* reaction Ni(CH2CHCH2)(Cp)* → Ni(CH2CHCH2)* + (Cp)* on Si-terminated NiSi2(111) precovered with 7.8 Cl per nm², lateral cell area: 1.15 nm²: optB88-vdW//rev-vdW-DF2 (remark: the same calculation in rev-vdW-DF2 missed its lab check on clean surfaces' barriers; the surface itself rearranges; the layer rearranges into a higher form than its reference, and a lower one may exist; DFT didn't follow the whole path; it binds differently on the clean surface; the clean surface's value is doubtful) ΔΔE_TS (covered − clean, each vs. gas phase) 3.23 eV
* β-Ga2O3(010) with no adsorbed species, band of the symmetric N-C stretch of CH3 bonded to N (one mode per cell) at the reacting site after the step SiMe3(NMe2) → SiMe3* + NMe2*, A_cell = 1.4 nm²: r2SCAN+rVV10 (remark: not checked against measurements; the product may have lower forms) IR band intensity per simulation cell (electric field along the surface normal) 37 km/mol
* Mo (molybdenum) in Im-3m, Os_Mo at a ⟨100⟩-type edge dislocation, b = ⟨100⟩, line direction ⟨011⟩, slip plane (011), defect spacing of 8.9 Å along the line: DFT-PBEsol d_NN(Os) in the bulk 2.72 angstrom, Löwdin atomic charge on Os (bulk) 0.20 e
* Ge(111) with one Br bonded to every outermost Ge atom, etch step (*Ge)2GeBr2 + HF(g) → (*Ge)GeBr2F + *GeH (HF breaking the Ge-Ge back bond; once the site has reacted with 1 Br2), A = 1.25 nm² per surface cell: RPBE//r2SCAN+rVV10 (remark: r2SCAN+rVV10 missed its lab check on barriers; a barrierless path may exist; a higher saddle may lie on the way; an adsorbed atom starts beneath the surface; includes the strain of a crowded layer; other bonds change too; the path was followed in a higher electronic state; the saddle covers only a later part of the step) reaction barrier with respect to the path's starting point 1.82 eV, E_TS − E_separated reactants -0.94 eV
* gas-phase protolysis Cu(P(CH3)3)(acac) + HCOOH → Cu(P(CH3)3)(HCOO) + Hacac, Hacac: acetylacetone (enol), acac: acetylacetonate: collision-limit rate theory on PBE0-D3(BJ)//ωB97X-D3(BJ) (remark: the same calculation in ωB97M-V missed its lab check on rates; no saddle was found, and the real rate may be far lower) log10 of an upper limit on the rate constant (cm³ molecule⁻¹ s⁻¹) at 100 °C in the high-pressure limit -9.7, log10 of an upper limit on the rate constant (cm³ molecule⁻¹ s⁻¹) at 200 °C in the high-pressure limit -9.5, log10 of an upper limit on the rate constant (cm³ molecule⁻¹ s⁻¹) at 300 °C in the high-pressure limit -9.5, log10 of an upper limit on the rate constant (cm³ molecule⁻¹ s⁻¹) at 400 °C in the high-pressure limit -9.4
* substitutional H on an O site in amorphous indium hafnium oxide (In/Hf = 5/1): hybrid DFT (HSE06) (remark: a learned potential made the glass; not checked against measurements; in r2SCAN it would probably ionise first at some sites) standard deviation over sites of the lowest single-hop barrier, charge +1, from H on metal to a hydroxyl 0.33 eV, std. dev. of the lowest single-hop energy barrier over sites, H migration among metal sites, charge state +1 0.43 eV
* a-SiO2 (4.1 OH/nm²), C atom (in C6H16N2Zr; bonded to 3 H and N; one of 2 alike) of the adsorbed product of the step O-H* + O-Zr(NEtMe)3* → (O)2Zr(NEtMe)2* + HNEtMe (earlier: Zr(NEtMe)4 binds at O-H and loses NEtMe as HNEtMe), adsorbed at an areal density of 0.69/nm²: r2SCAN+rVV10 (remark: one small patch, and a learned potential made the glass; the surface is metastable, as it has a lower form; the product may have lower forms) length of the shortest carbon–hydrogen bond 1.09 angstrom, largest bonded C–H distance 1.10 angstrom, r(C-N) 1.45 angstrom, perpendicular height above the outermost heavy atom of the adsorbate-free substrate -0.5 angstrom
* TS of the ligand exchange MoO2I2(g) + BCl3(g) → MoO2ClI(g) + BCl2I(g), 2-step reaction in the singlet state, step 1: ωB97X-D3(BJ) Mo-I internuclear distance for the bond broken in going from reactants to products 2.68 angstrom, Mo-I MBO (bond broken on reaction) 0.88, B-Cl internuclear distance for the bond broken in going from reactants to products 1.86 angstrom, B-Cl MBO (bond broken on reaction) 0.96, Mo-Cl bond distance (bond that forms during the reaction) 2.72 angstrom, MBO(Mo–Cl) for the bond formed during the reaction 0.40
* SiH2I/Si-terminated Mo3Si(110) with an I precoverage of 5.9 nm⁻², lateral cell area: 1.35 nm²: optB88-vdW//rev-vdW-DF2 (remark: the same calculation in rev-vdW-DF2 missed its lab check on clean surfaces; an adsorbed state may be short-lived) adsorption energy penalty vs. the clean surface (positive = weaker binding) 1.68 eV
* the aqueous cleavage of the Si-O bond of Si(OSiH3)(OH)F-OSiH3 (a cluster model of SiO2) by water (helped by NH3), 3 further explicit waters, etchant at 1 mol/L, associative path: PBE0-D3(BJ)/SMD//B3LYP-D4 (remark: this method missed its lab check) free energy of the pre-reaction complex with respect to the isolated reactants at 25 °C -3.4 kJ/mol, activation free energy ΔG‡ from the isolated reactants to TS1 at 25 °C (H transfer with formation of the Si-O bond) 46.3 kJ/mol, free energy of the adduct intermediate relative to the isolated reactants at 25 °C 7.2 kJ/mol, ΔG‡(TS2) with respect to the separated reactants for Si–O bond scission at 25 °C 46.8 kJ/mol, ΔG of the product complex vs. separated reactants (25 °C) 4.5 kJ/mol
* diamond(100)-(2×1) whose dimer atoms each carry one H, with 2.0 HF adsorbed per nm², removal of one surface atom as CF2(g), A = 1.01 nm² per surface cell: HSE06//r2SCAN+rVV10 (remark: not checked against measurements; a rebuilt layer, which a real surface needn't reach; an upper bound) energy cost of removal at the easiest site found, with any ligands abstracted from the surface 5.82 eV
* reaction Al(CH3CH(CH2)CH3)2(dmap)* → Al(CH3CH(CH2)CH3)2* + dmap* on Al/Cu-terminated η2-CuAl(001) (axes b < c < a), dmap: 1-dimethylamino-2-propoxide: optB88-vdW//rev-vdW-DF2 (remark: this method puts whole depositions too far uphill) ΔE of reaction with adsorbates at infinite separation 0.44 eV
* bare p(2×2) buckled-dimer (100) surface of silicon modified by adding 13.5 bromine atoms per square nanometer, recoil ejection of Br from the surface, Br recoil perpendicular to and away from the surface, outermost site, 1 Br–Si surface bond, cell area 1.18 nm², 0 K: r2SCAN+rVV10 on r2SCAN geometries (remark: the same calculation in r2SCAN missed its lab check on differences between elements' cohesive energies) E_removal (neutral Br to infinite separation, unrelaxed) 3.72 eV
* AlH(CH3)2* ⟶ AlH(CH3)* + CH3* on Al-terminated θ-CuAl2(001) with an hfac areal density of 2.2 per nm², 1.83 nm² cell, hfac: hexafluoroacetylacetonate: r2SCAN+rVV10//rev-vdW-DF2 (remark: the same calculation in rev-vdW-DF2 missed its lab check on clean surfaces' barriers; counts from the reactant's rearranged layer; the search may have missed a lower arrangement of the layer) apparent activation barrier, referenced to the gas-phase reactant -1.45 eV
* amorphous indium gallium zinc oxide with an atomic ratio of In:Ga:Zn = 5:1:3, Zn atom (bonded to 3 O; to 4 O without the defect; 3.83 Å from the defect) at an O vacancy holding one H (charge -1; as H on metal; the missing O was bonded to 4 In; nearest metals In at 1.7 Å, In at 1.8 Å, In at 2.2 Å, In at 2.4 Å and Zn at 3.2 Å): HSE06 on r2SCAN geometries (remark: such values missed their lab check; a learned potential made the glass; it may ionize in a larger cell; metals trap two of the electrons, and in HSE06 such forms are almost never as stable as charge +1) ⁶⁷Zn NMR quadrupolar coupling parameter C_Q 46.6 MHz
* amorphous ternary oxide containing indium and zinc in a mole ratio of 1 to 3, Zn atom (neighbours O at 1.94, 1.96 and 2.10 Å; H at 1.57 Å; nearest metal Zn at 2.82 Å; 1.57 Å from the defect) at an O vacancy with one H 4.1 Å away (charge -1; as H on metal; the missing O was bonded to 1 In and 3 Zn; the metals nearest to the vacant site are In at 1.4 Å, Zn at 1.8 Å, Zn at 2.1 Å, Zn at 2.7 Å and Zn at 3.3 Å): r2SCAN ΔSCF (remark: not checked against measurements; a learned potential made the glass; it may ionize in a larger cell; metals trap two of the electrons, and in HSE06 such forms are almost never as stable as charge +1; without the cell's charged background, about 0.2 eV higher per unit of positive charge) Zn 2p core-level binding energy shift relative to the Zn average in the defect-free film -0.07 eV
* Al3Zr (zirconium trialuminide) in I4/mmm, isolated 1.08 nm thick (001) slab, D0₂₃ structure, 7 atomic layers, Al-terminated on both faces with the cut 2.14 Å above the next Al/Zr layer, 300 K, current along [110]: DFT (r2SCAN) (remark: not checked against measurements) ballistic conductance per unit width 7.76 G₀/nm, ballistic Landauer conductance per cross-sectional area G/A 0.559 ×10¹⁵ S/m², conductance per unit cross section relative to bulk in the ballistic limit 1.30, conductivity ratio σ/σ_bulk assuming equal, constant relaxation times 1.19
* *CHNH2 → *CHNH + *H on the Al/Ru-terminated RuAl(110) facet: rev-vdW-DF2 (remark: not checked against measurements) ΔE of reaction with adsorbates at infinite separation -0.70 eV
* surface step CHOH* → CH* + OH* on molybdenum/silicon-terminated tetragonal MoSi2(110): rev-vdW-DF2 (remark: not checked against measurements) ΔE of reaction with adsorbates at infinite separation -2.00 eV
* amorphous Ga-Zn oxide (Ga:Zn = 1:2), O atom (bonded to 1 Ga and 2 Zn at 1.83 to 1.93 Å), defect-free, quenched sample 3: DFT (r2SCAN) (remark: such values missed their lab check; a learned potential made the glass) ¹⁷O quadrupole coupling constant (C_Q) 4.54 MHz, quadrupolar asymmetry 0.64
* one Sc atom on a free-standing pristine HfS2 monolayer with the octahedral 1T structure, where the atom settles on the sheet: r2SCAN+rVV10 (remark: the spin state depends on the k-mesh) site-projected moment of Sc (Hirshfeld scheme) 0.55 μB, total magnetic moment 3 μB
* cubic boron arsenide, H_i-C_As pair, charge -1, C3v symmetry, local vibrational mode: the highest of 7 found about its light atoms, mainly a stretch of B-H: PBEsol at r2SCAN's lattice (remark: further local modes may be missing; rough, as the stretch pulls hard on its neighbours) vibrational wavenumber in the harmonic approximation using a cell with 64 sites and a single k point 1586 1/cm
* bare (100) face of TiN, surface Ti atom (bonded to 5 N, and to Cl of the adsorbate; level with the adsorbate-free surface's top heavy atom; one of 3 alike) beside intact adsorbed InCl3, adsorbed at an areal density of 0.86/nm²: RPBE ΔSCF on r2SCAN+rVV10 geometries (remark: its lab check passed, but had no case like this; partly dissociated, with a bond stretched by over 18%) ΔBE(Ti 2p3/2) vs. the substrate peak 0.33 eV
* hexagonal lanthanum oxide, point defect Co_La, charge -2, spin 1, about C1 symmetry, nucleus: La with 7 O at 2.36 to 2.80 Å, 4.02 Å from the atom with the most spin, mean of 2 alike: hybrid DFT (HSE06) atomic spin population (Voronoi partitioning) 0.002 electrons, d contribution to the site's PAW-sphere spin magnetisation 0.001 electrons
* PtF2 on Pt(111): r2SCAN+rVV10//rev-vdW-DF2 (remark: the same calculation in rev-vdW-DF2 missed its lab check on binding energies) adsorption free energy in the harmonic approximation at 200 °C and 10 Pa -1.87 eV, adsorption free energy in the harmonic approximation at 300 °C and 10 Pa -1.62 eV, adsorption free energy in the harmonic approximation at 400 °C and 10 Pa -1.37 eV
* amorphous indium gallium zinc oxide with an atomic ratio of In:Ga:Zn = 3:1:1, Zn atom (bonded to 4 O; 3.98 Å from the defect) at an O vacancy (charge +2; the missing O was bonded to 3 In and 1 Zn; nearest metals In at 2.5 Å, In at 2.6 Å, Zn at 2.7 Å, In at 2.9 Å and In at 3.4 Å): DFT (r2SCAN) (remark: not checked against measurements; a learned potential made the glass; without the cell's charged background, about 0.2 eV higher per unit of positive charge; with the core hole its sign may differ) initial-state zinc 1s core-electron binding energy minus its mean value in the film without defects 0.21 eV, defect-induced initial-state shift in the Zn 1s binding energy of the same atom 0.35 eV
* β-Si3N4(0001) surface with 6.0 OH/nm² and 6.0 NH/nm², ordered monolayer of the silanetriol C6H3F5O3Si (O-H* + R-Si(OH)3 → O-Si(OH)2R* + H2O, R = pentafluorophenyl): r2SCAN+rVV10 on rev-vdW-DF2 geometries (remark: this kind of calculation missed its lab check; the silanes aren't cross-linked) grafting density σ with the lower energy per molecule (tested at 2 and 4) 2.00 molecules/nm²
* ordered Hf0.5Zr0.5O2 in Pc, Y_Hf-Ta_Hf pair, polar orthorhombic phase, Hf and Zr in alternate (001) planes, charge +1, spin 1/2, about C1 symmetry, nucleus: O with 1 Hf at 2.03 Å, 1 Zr at 2.14 Å, 1 O at 2.33 Å and 1 Y at 2.42 Å, 2.33 Å from the atom with the most spin: DD-PBE0 on HSE06 geometries (remark: a lower, rearranged state exists) ¹⁷O isotropic hyperfine coupling constant -39.4 MHz, anisotropic ¹⁷O hyperfine coupling constant b (A∥ = a + 2b) -61.0 MHz, oxygen-17 quadrupole coupling constant (QCC) -6.26 MHz, atomic spin population (Voronoi partitioning) 0.381 electrons
* outward diffusion of F at the N-terminated ε-TaN(10-11) surface, the most weakly bound atom of an adsorbed layer of 4.8 F atoms/nm² (4 per cell), with the others left on the surface, from its most stable site up to 2.15 Å deep to that on the surface: r2SCAN+rVV10 on rescaled rev-vdW-DF2 geometries (remark: not checked against measurements; metastable, as a structure with a displaced host atom lies lower; the saddle leads to a state with a displaced host atom; not the effective barrier, as the route passes a lower minimum that would trap the atom) transition-state energy relative to the initial state, excluding zero-point energy 0.96 eV
* monoclinic hafnium oxide, Cu_i-Ba_Hf pair, charge 0, spin 1/2, about C1 symmetry, nucleus: O with 1 Cu at 1.90 Å, 2 Hf at 2.02 to 2.13 Å and 1 Ba at 2.46 Å, 1.9 Å from the atom with the most spin: hybrid DFT (HSE06) ¹⁷O isotropic hyperfine coupling constant -40.4 MHz, anisotropic ¹⁷O hyperfine coupling constant b (A∥ = a + 2b) -15.4 MHz, oxygen-17 quadrupole coupling constant (QCC) -4.43 MHz, η_EFG 0.69, atomic spin population (Voronoi partitioning) 0.085 electrons, l = 0 projected spin population in the atom's PAW sphere 0.005 electrons
* Ti in P63/mmc, free-standing 1.11 nm thick (10-11) film, 10 atomic layers, both faces Ti-terminated and cut 0.37 Å above the next layer: DFT (r2SCAN) (remark: magnetic here, unlike the bulk, perhaps spuriously; functionals differ widely on its moments) max. site magnetic moment 1.12 μB, minimum atomic magnetic moment m_min (negative when opposite to the largest moment) -1.12 μB, signed sum of atomic magnetic moments in the 10-atom cell 0.00 μB
* amorphous ternary oxide containing indium and zinc in a mole ratio of 5 to 1, O atom (bonded to 3 In; 3.48 Å from the defect) at interstitial H (charge +1; as a hydroxyl; nearest metals Zn at 2.4 Å, In at 2.7 Å, In at 2.8 Å, In at 3.0 Å and In at 3.5 Å): DFT (r2SCAN) (remark: such values missed their lab check; a learned potential made the glass) ¹⁷O quadrupole coupling constant (C_Q) 3.39 MHz, quadrupolar asymmetry 0.58